Calculated properties

the transition state of the gas-phase protolysis Rh(EtCp)(CO)2 + CH3OH → Rh(CH3O)(CO)2 + EtCpH (singlet path; EtCpH: 1-ethylcyclopentadiene) was studied in ωB97X-D3(BJ), where its d(H–C) of the forming bond equals 1.27 Å and its Mayer bond order of the forming H-C bond equals 0.61. Within ωB97X-D3(BJ), the transition state of the gas-phase protolysis RhCp(CO)2 + CH3SH → Rh(CH3S)(CO)2 + CpH (singlet path) is found to have a d(H–C) of the forming bond of 1.34 Å and a Mayer bond order of the forming H-C bond of 0.48. Within ωB97X-D3(BJ), the product complex of the gas-phase protolysis Rh(EtCp)(chd) + HCl → Rh(chd)Cl + EtCpH (singlet; EtCpH: 1-ethylcyclopentadiene, chd: 1,3-cyclohexadiene) is found to have a d(H–C) for the bond formed by the reaction of 1.10 Å and a Mayer bond order for the hydrogen–carbon bond established in the course of the reaction of 0.93. the proton-transfer transition state of the gas-phase ligand exchange Al(CH₃)₃ + (CH₃)₂NNH₂ → Al(CH₃N(CH₃)NH)(CH₃)₂ + CH₄ (on the singlet potential energy surface) was studied in ωB97X-D3(BJ), where its d(H–C) of the forming bond equals 1.43 Å and its Mayer bond order of the forming H-C bond equals 0.45. Within ωB97X-D3(BJ), the reactant complex of the gas-phase reaction Ru(dmpd)2 + Si(OH)(NH2)3 → Ru(OSi(NH2)3)(dmpd) + Hdmpd (singlet; second reactant: a molecular model of a silanol on nitride; surface modeled: silicon nitride; Hdmpd: 2,4-dimethyl-1,3-pentadiene, dmpd: 2,4-dimethylpentadienyl) is found to have a d(H–C) for the bond formed by the reaction of 2.31 Å and a Mayer bond order for the hydrogen–carbon bond established in the course of the reaction of 0.05. the reactant complex (RC) of the protolysis Al(C₂H₅)(CH₃O)₂(g) + CH₃OH(g) → Al(CH₃O)₃(g) + C₂H₆(g) (singlet state) was studied in ωB97X-D3(BJ), where its d(H–C) for the bond formed by the reaction equals 3.68 Å and its Mayer bond order for the hydrogen–carbon bond established in the course of the reaction equals 0.00. the transition state of the gas-phase protolysis Pt(CH3)2CpI + HI → Pt(CH3)CpI2 + CH4 (step 2 of the 2-step singlet mechanism) was studied in ωB97X-D3(BJ), where its d(H–C) for the bond formed by the reaction equals 1.12 Å and its Mayer bond order for the hydrogen–carbon bond established in the course of the reaction equals 0.81. the transition state of the gas-phase protolysis TaH3Cp2 + N2H4 → TaH3(NH2NH)Cp + CpH (on the singlet potential energy surface) was studied in ωB97X-D3(BJ), where its d(H–C) of the forming bond equals 1.31 Å and its Mayer bond order of the forming H-C bond equals 0.59.